First-principles data

Ru (0001), bare, reaction [C4H9Si]H* + HfCl4 → [C4H9Si]HfCl3* + HCl at a full inhibitor layer of butylsilane (bound by SiH3(nBu) → SiC4H10* + H2; 6.3 per nm²), less one molecule per cell,, 1.57 nm² cell, gas at 10 Pa
functional: transition-state theory on optB88-vdW//r2SCAN+rVV10
remark: not checked against measurements; from a constrained structure, not a true saddle; the reference layer relaxed to a lower form; the top may be a constrained point on the way into the layer; with estimated vibrations
common logarithm of the forward reaction rate coefficient (per second, from the adsorbed state) at 250 °C: -17.1

bare cubic-phase TaN(100) with a distortion, reaction [C4H12NSi]* + Hf(NMe2)4 → NMe2* + [C4H12NSi]Hf(NMe2)3* (Hf(NMe2)4 = tetrakis(dimethylamido)hafnium) at a full inhibitor layer of bis(dimethylamino)dimethylsilane (bound by SiMe2(NMe2)2 → SiC4H12N* + C2H6N*; 1.3 per nm²), 1.54 nm² cell, gas at 10 Pa
functional: transition-state theory on optB88-vdW//r2SCAN+rVV10
remark: not checked against measurements; from a constrained structure, not a true saddle; its electronic state is in doubt; the ideal slab's distortion is peculiar to this cell; with estimated vibrations
common logarithm of the forward reaction rate coefficient (per second, from the adsorbed state) at 250 °C: -26.8

bare Cu(111), reaction [C5H7O2]* + Ru(tmm)(CO)3 → [C5H7O2]Ru(tmm)(CO)2* + CO (Ru(tmm)(CO)3 = tricarbonyl(trimethylenemethane)ruthenium) at a full inhibitor layer of acetylacetone (enol) (bound by Hacac → C5H7O2* + ½ H2; 2.7 per nm²), 1.48 nm² cell, gas at 10 Pa
functional: transition-state theory on optB88-vdW//r2SCAN+rVV10
remark: not checked against measurements; from a constrained structure, not a true saddle; with estimated vibrations
common logarithm of the forward reaction rate coefficient (per second, from the adsorbed state) at 250 °C: -6.0

amorphous MoO3 with 4.1 OH per nm² (a model of molybdenum's native oxide), reaction O-[C3H9Si]* + Ru(EtCp)2 → O-Ru(EtCp)* + [C3H9Si]EtCp (Ru(EtCp)2 = bis(ethylcyclopentadienyl)ruthenium) at a full inhibitor layer of (dimethylamino)trimethylsilane (bound by SiMe3(NMe2) + H* → SiC3H9* + C2H7N; 2.7 per nm²), less one molecule per cell,, 1.46 nm² cell, gas at 10 Pa
functional: transition-state theory on rev-vdW-DF2//r2SCAN+rVV10
remark: not checked against measurements; a lower path may exist; a structure isn't fully relaxed; from a constrained structure, not a true saddle; its electronic state is in doubt; one patch of a glass that a learned potential made; with estimated vibrations
common logarithm of the forward reaction rate coefficient (per second, from the adsorbed state) at 250 °C: -41.9

Cu2O(100) with 5.6 bridging OH per nm² (a model of copper's native oxide), carrying the product of O-H* + MoOF4 → O-MoOF3* + HF, reaction MoOF3* + H2 → MoHF3(OH)*, 1.43 nm² cell, gas at 10 Pa
functional: transition-state theory on HSE06-D3(BJ)//r2SCAN+rVV10
remark: not checked against measurements; its electronic state is in doubt; the precursor's own reaction is doubtful; with estimated vibrations
common logarithm of the forward reaction rate coefficient (per second, from the adsorbed state) at 250 °C: -5.8

bare W(110), reaction [C4H9S]* + Hf(MeCp)2Me(OMe) → Me* + [C4H9S]Hf(MeCp)2(OMe) (Hf(MeCp)2Me(OMe) = methoxo(methyl)bis(methylcyclopentadienyl)hafnium) at a full inhibitor layer of butanethiol (bound by BuSH → C4H9S* + ½ H2; 6.1 per nm²), 1.48 nm² cell, gas at 10 Pa
functional: transition-state theory on optB88-vdW//r2SCAN+rVV10
remark: not checked against measurements; an inhibitor lifts off the surface, over an unknown barrier; from a constrained structure, not a true saddle; with estimated vibrations
common logarithm of the forward reaction rate coefficient (per second, from the adsorbed state) at 250 °C: -75.2

native oxide of Co metal (wurtzite CoO(0001) model, 5.7 bridging OH groups per nm²), reaction O-H* + Ru(tmm)(CO)3 → O-Ru(CO)3(tmm·H)* (Ru(tmm)(CO)3 = tricarbonyl(trimethylenemethane)ruthenium) at a full inhibitor layer of (dimethylamino)trimethylsilane (bound by SiMe3(NMe2) + H* → SiC3H9* + C2H7N; 2.8 per nm²), less one molecule per cell,, 1.40 nm² cell, gas at 10 Pa
functional: transition-state theory on HSE06-D3(BJ)//r2SCAN+rVV10
remark: not checked against measurements; with estimated vibrations
common logarithm of the forward reaction rate coefficient (per second, from the adsorbed state) at 250 °C: -2.6

amorphous SiO2 with 4.1 OH per 100 Å² of surface, reaction O-H* + Ru(EtCp)2 → O-Ru(EtCp)* + EtCpH (Ru(EtCp)2 = bis(ethylcyclopentadienyl)ruthenium) at a full inhibitor layer of octylphosphonic acid (bound by OctPO3H2 + OH* → PC8H18O3* + H2O; 4.1 per nm²), less one molecule per cell,, 1.45 nm² cell, gas at 10 Pa
functional: transition-state theory on rev-vdW-DF2//r2SCAN+rVV10
remark: not checked against measurements; from a constrained structure, not a true saddle; one patch of a glass that a learned potential made; the reference layer relaxed to a lower form; the slab has a lower form; with estimated vibrations
common logarithm of the forward reaction rate coefficient (per second, from the adsorbed state) at 250 °C: -22.3

TiN (100), bare, reaction [CH3O3S]* + MoCl5 → Cl* + [CH3O3S]MoCl4* at a full inhibitor layer of methanesulfonic acid (bound by MeSO3H → CH3SO3* + ½ H2; 5.6 per nm²), less one molecule per cell,, 1.78 nm² cell, gas at 10 Pa
functional: transition-state theory on rev-vdW-DF2//r2SCAN+rVV10
remark: not checked against measurements; each molecule is taken to wait as the bound ion; from a constrained structure, not a true saddle; the adsorbed precursor is ionized, so this holds only at about one per cell; with estimated vibrations
common logarithm of the forward reaction rate coefficient (per second, from the adsorbed state) at 400 °C: -19.3

Co (0001), bare, reaction HfCl4 → HfCl3* + Cl* at a full inhibitor layer of ethanol (bound by EtOH → C2H5O* + ½ H2; 5.4 per nm²), less one molecule per cell,, 1.47 nm² cell, gas at 10 Pa
functional: transition-state theory on rev-vdW-DF2//r2SCAN+rVV10
remark: not checked against measurements; from a constrained structure, not a true saddle; the inhibitors move aside, over an unknown barrier; the reference layer relaxed to a lower form; the top may be a constrained point on the way into the layer; with estimated vibrations
common logarithm of the forward reaction rate coefficient (per second, from the adsorbed state) at 250 °C: 7.8

OH/H-terminated Si0.5Ge0.5(100) (Si-OH and Ge-H on every dimer, alternating from side to side along the row), reaction Ge-H* + MoOCl4 → Ge-Cl* + MoHOCl3, 1.22 nm² cell, gas at 10 Pa
functional: transition-state theory on HSE06-D3(BJ)//r2SCAN+rVV10
remark: r2SCAN+rVV10 missed its lab check on sticking probabilities; an electron probably moves on adsorption; one random arrangement of the alloy; with estimated vibrations
common logarithm of the forward reaction rate coefficient (per second, from the adsorbed state) at 250 °C: 1.7

β-Si3N4(0001) with 6.0 OH and 6.0 NH per nm², carrying the product of Ru(chd)(CO)3 → Ru(chd)(CO)2* + CO, reaction Ru(chd)(CO)2* + H2 → Ru(chd)(CO)(H2)* + CO, 1.50 nm² cell, gas at 10 Pa
functional: transition-state theory on HSE06-D3(BJ)//r2SCAN+rVV10
remark: not checked against measurements; the reference surface relaxed to a lower form; the slab has a lower form; with estimated vibrations
common logarithm of the forward reaction rate coefficient (per second, from the adsorbed state) at 250 °C: -4.6

amorphous HfO2 with 6.7 OH per 100 Å² of surface, reaction CoCp(CO)2 → Co(CO)2* + C5H5* (CoCp(CO)2 = dicarbonyl(cyclopentadienyl)cobalt), 1.19 nm² cell, gas at 10 Pa
functional: transition-state theory on ωB97M-V//r2SCAN+rVV10
remark: r2SCAN+rVV10 missed its lab check on sticking probabilities; a lower path may exist; one patch of a glass that a learned potential made; the saddle may be that of another motion; with estimated vibrations
common logarithm of the forward reaction rate coefficient (per second, from the adsorbed state) at 250 °C: -8.2

monoclinic ZrO2(-111), hydroxylated (4.5 bridging OH per nm²), reaction O-H* + MoO2(acac)2 → O-MoO(OH)(acac)2* (MoO2(acac)2 = bis(acetylacetonato)dioxomolybdenum), 1.33 nm² cell, gas at 10 Pa
functional: transition-state theory on ωB97M-V//r2SCAN+rVV10
remark: r2SCAN+rVV10 missed its lab check on sticking probabilities; crowded by its periodic images; includes a rearrangement of the surface; with estimated vibrations
common logarithm of the forward reaction rate coefficient (per second, from the adsorbed state) at 250 °C: -3.0

Si(100)-(2×1), with one NH2 and one H on each dimer, and every NH2 on the same side of the row, reaction Si-H* + Hf(MeCp)2Me(OMe) → Si-Hf(MeCp)2(OMe)* + CH4 (Hf(MeCp)2Me(OMe) = methoxo(methyl)bis(methylcyclopentadienyl)hafnium), 1.18 nm² cell, gas at 10 Pa
functional: transition-state theory on rev-vdW-DF2//r2SCAN+rVV10
remark: this method missed its lab check on sticking probabilities; crowded by its periodic images; with estimated vibrations
common logarithm of the forward reaction rate coefficient (per second, from the adsorbed state) at 250 °C: -2.1

Mo (110), bare, reaction [C4H9S]* + Ta(NtBu)(NMe2)3 → NMe2* + [C4H9S]Ta(NtBu)(NMe2)2 (Ta(NtBu)(NMe2)3 = (tert-butylimido)tris(dimethylamido)tantalum) at a full inhibitor layer of butanethiol (bound by BuSH → C4H9S* + ½ H2; 5.9 per nm²), 1.54 nm² cell, gas at 10 Pa
functional: transition-state theory on rev-vdW-DF2//r2SCAN+rVV10
remark: not checked against measurements; a surface atom is drawn up, over an unknown barrier; an inhibitor lifts off the surface, over an unknown barrier; from a constrained structure, not a true saddle; with estimated vibrations
common logarithm of the forward reaction rate coefficient (per second, from the adsorbed state) at 250 °C: -74.7

Ru(0001) surface covered by disordered RuO2 with 3.8 OH/nm² (Ru native-oxide model), reaction Ru(EtCp)2 → C14H17Ru* + H* (by C-H scission; Ru(EtCp)2 = bis(ethylcyclopentadienyl)ruthenium) at a full inhibitor layer of butylphosphonic acid (bound by BuPO3H2 + OH* → PC4H10O3* + H2O; 3.8 per nm²), 1.57 nm² cell, gas at 10 Pa
functional: transition-state theory on rev-vdW-DF2//r2SCAN+rVV10
remark: not checked against measurements; its electronic state is in doubt; one patch of a glass that a learned potential made; with estimated vibrations
common logarithm of the forward reaction rate coefficient (per second, from the adsorbed state) at 250 °C: -12.4

amorphous Al2O3 with 7.2 OH per 100 Å² of surface, reaction O-[C3H9Si]* + InMe3 → O-InMe2* + [C3H9Si]Me (InMe3 = trimethylindium) at a full inhibitor layer of (dimethylamino)trimethylsilane (bound by SiMe3(NMe2) + H* → SiC3H9* + C2H7N; 2.7 per nm²), less one molecule per cell,, 1.11 nm² cell, gas at 10 Pa
functional: transition-state theory on optB88-vdW//r2SCAN+rVV10
remark: not checked against measurements; one patch of a glass that a learned potential made; the slab has a lower form; with estimated vibrations
common logarithm of the forward reaction rate coefficient (per second, from the adsorbed state) at 250 °C: -17.6

rutile SnO2(110) with 4.7 nm⁻² terminal OH and 4.7 nm⁻² bridging OH, reaction O-[C3H9Si]* + MoCl5 → O-MoCl4* + [C3H9Si]Cl at a full inhibitor layer of (dimethylamino)trimethylsilane (bound by SiMe3(NMe2) + H* → SiC3H9* + C2H7N; 2.3 per nm²), less one molecule per cell,, 1.29 nm² cell, gas at 10 Pa
functional: transition-state theory on optB88-vdW//r2SCAN+rVV10
remark: not checked against measurements; a higher saddle may lie on the way; an unconfirmed saddle; sensitive to the slab's thickness; with estimated vibrations
common logarithm of the forward reaction rate coefficient (per second, from the adsorbed state) at 400 °C: -15.0

Pt (111), bare, reaction Ru(tmm)(CO)3 → Ru(tmm)(CO)2* + CO* (Ru(tmm)(CO)3 = tricarbonyl(trimethylenemethane)ruthenium) at a full inhibitor layer of pyridine (bound by pyridine → C5H4N* + ½ H2; 4.2 per nm²), 1.67 nm² cell, gas at 10 Pa
functional: transition-state theory on optB88-vdW//r2SCAN+rVV10
remark: not checked against measurements; an unconfirmed saddle; with estimated vibrations
common logarithm of the forward reaction rate coefficient (per second, from the adsorbed state) at 250 °C: -5.4